{"compound": "K2NiSb2", "space_group": "Cmcm", "method": "r²SCAN", "average volume per atom [A^3/atom]": 31.2}
{"compound": "tetragonal KAcF4", "space_group": "P4/mmm, no. 123", "method": "G0W0 from r²SCAN", "smallest direct quasiparticle gap from G0W0 on top of r2SCAN [eV]": 10.74, "ΔE_g (direct minus fundamental, G0W0 from r²SCAN) [eV]": 0.23}
{"compound": "monoclinic PdTh2O5", "space_group": "C2/m, no. 12", "method": "r²SCAN", "ΔE_f [eV atom⁻¹]": -3.19}
{"compound": "rhombohedral Hg3Nb2S2Cl12", "space_group": "R-3m, no. 166", "method": "PBE", "average volume per atom [A^3/atom]": 34.6}